## amorphous indium gallium oxide with an atomic In:Ga ratio of 1:5, Ga atom (neighbours O at 1.83, 1.83 and 1.84 Å; H at 1.67 Å; nearest metal Ga at 2.98 Å; 1.67 Å from the defect) at an O vacancy holding one H (charge +1; as H on metal; the missing O was bonded to 3 Ga; nearest metals Ga at 1.9 Å, Ga at 2.2 Å, Ga at 2.5 Å, Ga at 3.4 Å and Ga at 3.4 Å)
LAK ΔSCF on r2SCAN geometries results
remark: not checked against measurements; a learned potential made the glass; includes a lasting rearrangement of the glass; without the cell's charged background, about 0.2 eV higher per unit of positive charge
ΔEB(Ga 2p) with respect to the pristine-film Ga average: -0.06 eV